First-principles data

monoclinic HfO2, defect pair of a tin dopant on a hafnium site and an yttrium dopant on a hafnium site, charge 0, spin 1/2, about C1 symmetry, nucleus: Hf with 7 O at 2.00 to 2.32 Å, 2.16 Å from the atom with the most spin
functional: DD-PBE0 on HSE06 geometries
net spin within the atom's Voronoi cell: -0.015 electrons

β-Ga2O3, defect pair of an iron dopant on a gallium site and a magnesium dopant on a gallium site, in its lowest form at each charge
functional: DD-r2SCAN
remark: not checked against measurements
(+/0) thermodynamic transition level above the valence band edge: 0.97 eV
pressure dependence of the (+1/0) level above EV, d(ET − EV)/dP: 16 meV/GPa
shift per unit pressure of the (+1/0) trap depth measured from the conduction band edge, EC − ET: 29 meV/GPa

the reaction SiH2Cl2* → SiH2Cl* + Cl* on Ni/Si-terminated NiSi(111) precovered with 1.9 (Cp) per nm², 1.54 nm² cell
functional: harmonic transition-state theory on RPBE//rev-vdW-DF2
remark: getting through the layer probably has a higher barrier; only an estimate, as no saddle converged
lg(k_rev/s⁻¹) at 300 °C, site-normalised, unit coverages: -1.9
log10 of the reactive sticking coefficient at 300 °C, neglecting site blocking by the layer: -8.1

the reaction HCOOH* → HCO* + OH* on Mo(321) precovered with 1.8 acac per nm², 1.67 nm² cell, acac: acetylacetonate
functional: harmonic transition-state theory on r2SCAN+rVV10//rev-vdW-DF2
remark: the same calculation in rev-vdW-DF2 missed its lab check on clean surfaces' barriers; the layer has a lower arrangement that the search missed; any barrier to entering the layer is left out
log10 of the reactive sticking coefficient at 300 °C, neglecting site blocking by the layer: 0.0

Si DB with three O nearest neighbours near the Si(001)/SiO2 interface (model #2), 2.6 Å into the amorphous SiO2 from interface 1, total charge +1, reaction: Si-H → bare Si + H on a nearby anion
functional: DFT-r2SCAN
remark: one path at one site in one model; the products have a lower arrangement; the same calculation in HSE06 missed its lab check
final-state energy relative to the neutral passivated site and a hole at the Si valence-band maximum: 3.28 eV

Si, defect pair of a gold substitutional and a sodium interstitial defect, charge -1, spin 1/2, about C1 symmetry, nucleus: Si with 3 Si at 2.32 to 2.40 Å, 1 Au at 2.46 Å and 1 Na at 2.76 Å, 3.85 Å from the atom with the most spin
functional: r2SCAN on HSE06 geometries
net spin within the atom's Voronoi cell: 0.069 electrons

amorphous In-Ga-Zn-O (In:Ga:Zn = 1:2:1), O atom (bonded to 1 In, 1 Ga and 1 Zn; 3.74 Å from the defect) at interstitial H (charge +1; as a hydroxyl; nearest metals Ga at 2.4 Å, Zn at 2.6 Å, Ga at 2.7 Å, Ga at 3.3 Å and In at 3.4 Å)
functional: DFT-r2SCAN
remark: not checked against measurements; a learned potential made the glass; without the cell's charged background, about 0.2 eV higher per unit of positive charge; with the core hole its sign may differ
O 1s BE shift (initial state only) vs. mean O BE of the defect-free film: -0.17 eV
initial-state O 1s core-level shift (CLS) from the same atom's binding energy in the pristine structure: 0.01 eV

4H-SiC, defect pair of an aluminum dopant on a silicon site and a boron dopant on a carbon site, 4H polytype, charge +1, spin 1/2, on the hexagonal site of Si and the quasi-cubic site of C, about Cs symmetry, nucleus: Si with 3 C at 1.87 to 1.90 Å and 1 B at 1.93 Å, 1.93 Å from the atom with the most spin
functional: PBEsol on HSE06 geometries
remark: this charge is never the stable one; probably depends on the cell's size
net spin within the atom's Voronoi cell: 0.003 electrons

Co (P63/mmc), randomly located boron interstitial defects (B_i), 12.0 per 100 lattice sites, begun with parallel moments
functional: DFT-PBEsol
remark: from only two cells; many defects may have changed form on relaxing; a cell changed shape, which a film might not allow
mean absolute local magnetic moment: 1.28 μB
maximum magnitude of the on-site magnetic moment: 1.69 μB

one F atom on suspended 1H-WS2 monolayer with a closest-spaced top–bottom pair of S vacancies
functional: r2SCAN+rVV10
remark: r2SCAN+rVV10 missed the one such barrier measured; bonds of the sheet break open; only between two bound sites, not for getting free
activation energy for crossing the sheet from the site where it lands: 3.03 eV

gas-phase reaction MoH2Cp2 + Si(NH2)4 → MoH(NHSi(NH2)3)Cp2 + H2, second reactant: a molecular model of an amino group; surface modeled: silicon nitride
functional: PW6B95-D3(BJ)//ωB97X-D3(BJ)
remark: not checked against measurements
ΔH‡(298 K) relative to separated reactants on the singlet surface: 275.8 kJ mol⁻¹

the aqueous equilibrium [Mo(H2O)6]³⁺ + C3H2O4²⁻ ⇌ [Mo(C3H2O4)(H2O)4]⁺ + 2 H2O, ligand, in any protonation state: malonate
functional: ωB97M-V/SMD//B3LYP-D4 with 12 explicit outer waters
remark: this method missed its lab check; the method's mean absolute error on like measurements is 2.5 log units
log₁₀ K_bind (25 °C): 15.7
standard reaction Gibbs energy at 25 °C: -89.4 kJ mol⁻¹

GaN, defect pair of a fluorine dopant on a nitrogen site and a hydrogen interstitial defect, net spin 0 μB at charge +3 and 1 μB at charge +2
functional: DFT-r2SCAN
remark: one charge is never the lowest (negative U); the pair isn't bound at some charges; such energies were too low in their lab check
E_abs for electron photoemission to the conduction band from q = +2 (vertical): 1.56 eV
Eem for hole capture at q = +2 (vertical, if radiative): 0.81 eV

gaseous GaFI2, name: fluorodiiodogallium
functional: binary-encounter-Bethe (BEB) theory on Hartree-Fock orbitals with an ωB97M-V threshold
remark: this method missed its lab check
maximum total EI cross section: 12.9 Å²

Pca2_1 Hf0.5Zr0.5O2 (100) slab in vacuum (6 cation layers), polar axis c, Hf and Zr in alternate planes, with 2 NH3 taken up on each face per 26 Å² cell
functional: r2SCAN+rVV10
remark: not checked against measurements
mean atoms-in-molecules (AIM) charge of NH3 linked to 1 cation on the negatively poled face: 0.01 e

cubic Dy2O3, magnesium dopant on a dysprosium site, on the 8a site with 6 O neighbours at a mean 2.28 Å
functional: DD-RSH-CAM
remark: a charge may not be stable; the host's gap may be too wide; this method missed its lab check; 4f levels left out
(3+/2+) thermodynamic transition level above the valence band edge: 1.48 eV
(3+/2+) thermodynamic transition level below the conduction band edge: 5.25 eV
(2+/+) thermodynamic transition level above the valence band edge: 1.57 eV
(2+/+) thermodynamic transition level below the conduction band edge: 5.15 eV

bilayer model 2 of a-SiO2 on top of a-InGaZnO4, Si atom (bonded to 3 O at 1.61 to 1.62 Å and 1 N at 1.69 Å; bonded to the added N; 5.2 Å into the amorphous SiO2 from the other interface) at an O vacancy with added NH (charge 0; 6.3 Å into the amorphous SiO2 from the interface) in a stack
functional: PBEsol ΔSCF on HSE06 geometries
remark: atoms' shifts narrowly missed their lab check; one small model of the interface; the frozen core made Si's shifts 12% too large in test molecules
ΔEB(Si 2p) referenced to the average line position inside the a-SiO2 layer without the defect: -0.39 eV
initial-state term of the Si 2p XPS chemical shift, measured from the mean peak position within the amorphous SiO2 layer of the model without the defect: -0.30 eV
core-hole screening part of the silicon 2p XPS peak shift from the mean position inside the defect-free amorphous SiO2 layer: -0.09 eV

dissociative step Si2Cl6* → 2 SiCl3* on the Si-terminated TaSi2(10-12) slab precovered to 7.9 Cl nm⁻², 1.53 nm² cell
functional: harmonic transition-state theory on optB88-vdW//rev-vdW-DF2
remark: the same calculation in rev-vdW-DF2 missed its lab check on clean surfaces' barriers; the surface itself rearranges; the layer rearranges into a lower form than its reference; an adsorbed state may be short-lived; the barrier may be too high, as the path starts above the reactants' lowest state; counts from the reactant's rearranged layer; the top may be too high, as its layer is in a higher form than the reactant's; may include a further rebuilding of the surface; DFT didn't follow the whole path; may be too fast, as any rise to the separated fragments isn't counted
log10(kf/s⁻¹) at 200 °C: -16.6
log10(kf/s⁻¹) at 300 °C: -11.7
log10(kf/s⁻¹) at 400 °C: -8.3

amorphous In-Ga-Zn oxide (In:Ga:Zn = 2:1:1), O atom (bonded to 3 In and 1 Zn at 2.04 to 2.26 Å), defect-free, quenched sample 8
functional: r2SCAN with semicore states
remark: such values missed their lab check; a learned potential made the glass
¹⁷O C_Q: -3.53 MHz

near-interface V_Ga-H defect in an Al2SiO5/GaN(0001) stack, 3.5 Å into the GaN from interface 1, the Ga face, (0001), of GaN against Al2SiO5
functional: DFT-HSE06
remark: one site in one model; not checked against measurements
energy gained by moving H from an interstitial site 5.1 Å into GaN to the bound site, EF at the conduction-band edge of GaN: 3.69 eV

BN (F-43m), defect pair of a sulfur dopant on a nitrogen site and a hydrogen interstitial defect, charge 0, atom: B with 1 H at 1.14 Å, 3 N at 1.57 Å and 1 S at 2.00 Å, 1.1 Å from the defect
functional: r2SCAN ΔSCF
remark: such values missed their lab check, which had only other elements
B 1s core-electron binding energy shift (ΔCEBE) relative to the pristine lattice: -1.23 eV
B 1s BE shift due to initial-state effects, relative to the perfect lattice: -0.85 eV
final-state contribution to the B 1s core-level shift relative to the perfect crystal: -0.38 eV

amorphous In-Ga-Zn-O (In:Ga:Zn = 2:1:3), O atom (bonded to 2 In and 2 Zn at 1.95 to 2.16 Å), defect-free, quenched sample 4
functional: LAK on r2SCAN geometries
remark: such values missed their lab check; a learned potential made the glass
¹⁷O C_Q: -1.97 MHz

gaseous GaCl2(NH3), name: amminedichlorogallium
functional: G0W0@ωB97X-D3(BJ)//ωB97X-D3(BJ)
remark: not checked against measurements
EB of occupied level 7 (numbered from the HOMO, degenerate levels grouped): 12.4 eV
EB of occupied level 8 (numbered from the HOMO, degenerate levels grouped): 12.9 eV
EB of occupied level 9 (numbered from the HOMO, degenerate levels grouped): 13.2 eV
EB of occupied level 10 (numbered from the HOMO, degenerate levels grouped): 15.5 eV
EB of occupied level 11 (numbered from the HOMO, degenerate levels grouped): 15.9 eV
EB of occupied level 12 (numbered from the HOMO, degenerate levels grouped): 18.9 eV

MoTe2 (2H polytype, P63/mmc) containing 4.1×10²⁰ Re atoms per cm³ on 3.12% of its Mo lattice sites, bulk layered crystal, periodic array of neutral dopants, at the undoped r2SCAN+rVV10 lattice, site symmetry mm2, no spin-orbit coupling
functional: r2SCAN on r2SCAN+rVV10 geometries
remark: not checked against measurements; another form is close in energy, and other methods may prefer it
calculated average energy above Ev of the dopant-induced gap band in the majority-spin channel: 0.52 eV
calculated bottom of the majority-spin impurity band in the band gap, measured from the valence band maximum: 0.47 eV
calculated E_top − E_VBM of the majority-spin in-gap impurity band: 0.58 eV
proportion of majority-spin in-gap impurity band states occupied by electrons: 100 %
Re-projected weight of the in-gap impurity band (majority spin): 25 %
fraction of the majority-spin in-gap impurity band localized on the nearest neighbors of Re: 10 %

N2 adsorbed on Ru(0001) precovered with 3.1 Me-amd per nm², 1.59 nm² cell, Me-amd: N,N'-dimethylacetamidinate
functional: rev-vdW-DF2
remark: this method missed its lab check on clean surfaces
Ead (negative = bound): -0.79 eV

Cl-substituted SrO-terminated tetragonal SrTiO3(001), initially bare, with 0.8 O per nm² each swapped for 2 Cl, 1.21 nm² cell
functional: HSE06//r2SCAN+rVV10
valence-band maximum (VBM) of the upper half-slab on the absolute vacuum scale: -6.32 eV
CBM of the slab's upper half vs. vacuum: -2.70 eV

(11-20) face of alpha-AlF3, reaction Al* + 3 F* + 3 SiI4(g) → Al vacancy + AlI3(g) + 3 SiFI3(g) at a top Al atom (originally bonded to 5 F), 1.39 nm² cell
functional: r2SCAN+rVV10
remark: this method missed its lab check on which materials etch
total reaction energy per atom removed: 3.52 eV

surface-bound S atom on the Al-terminated Al3Ta(110) slab, 1.4 S atoms/nm², most stable site
functional: rev-vdW-DF2
maximum host-atom displacement: 0.19 Å
elastic strain energy stored in the host lattice: 0.25 eV

amorphous In-Ga-Zn oxide (In:Ga:Zn = 1:1:2), O atom (bonded to 2 In and 1 Ga at 1.81 to 2.13 Å), defect-free, quenched sample 7
functional: LAK on r2SCAN geometries
remark: such values missed their lab check; a learned potential made the glass
¹⁷O C_Q: 3.99 MHz

a-In-Ga-O (cation ratio In:Ga = 1:2), O atom (of a hydroxyl; neighbours Ga at 1.87 Å (which has 4 O), Ga at 1.96 Å (6 O); H at 0.976 Å; 0.98 Å from the defect) at interstitial H (charge +1; as a hydroxyl; nearest metals Ga at 2.4 Å, Ga at 2.5 Å, In at 3.0 Å, Ga at 3.2 Å and Ga at 3.3 Å)
functional: HSE06 on r2SCAN geometries
remark: such values missed their lab check; a learned potential made the glass; includes a lasting rearrangement of the glass
¹⁷O C_Q: 6.95 MHz
quadrupole asymmetry parameter η: 0.68

defect complex of C_O and H near the interface of amorphous Al2O3 on amorphous In3GaZn2O8, 2.3 Å into the amorphous In3GaZn2O8 from interface 1
functional: DFT-r2SCAN
remark: one site in one model; one charge is only metastable; the glass itself may hold the carrier; the passivant doesn't stay bonded at the defect; includes a wider rearrangement of the stack; an unsure charge correction; the same calculation in HSE06 missed its lab check
Fermi level above the amorphous In3GaZn2O8 VBM at which charge states +5 and -1 have equal formation energy: 1.77 eV

Si-Si back-bond oxidation of corner Si(OH)-Si on an H-saturated Si10 cluster mimicking a (111) silicon face, by ClO⁻ anions in water, 3 further explicit waters, etchant at 1 mol/L, one-step oxidation
functional: PBE0-D3(BJ)/SMD//B3LYP-D4
remark: this method missed its lab check; only the oxidant's O transfer was searched, and its Cl transfer may be much faster
ΔG‡(25 °C, largest rise from reactants or any earlier minimum): 42.7 kJ mol⁻¹
log10 of the per-bond transition state theory rate in s⁻¹ at 25 °C in 1 M etchant: 5.3